DFT results

1. fluorinated (001) surface of monoclinic HfO$_{2}$ with a bridging F coverage of 7.6 nm⁻², surface Hf atom (bonded to 4 O and 2 F, and to F of the adsorbate; 1.0 Å below the adsorbate-free surface's top heavy atom) beside intact adsorbed BF3, coverage 0.95 per nm²: r²SCAN ΔSCF on r²SCAN+rVV10 geometries (remark: its lab check passed, but had no case like this; one of several forms of this termination; the surface is metastable, as it has a lower form; its calibration, in a metal, may not carry over; less sure for a transition metal in a compound) Hf 4f7/2 core ionization energy (relative to the vacuum level of the surface with no adsorbate, calibrated using one experimental peak) 22.86 eV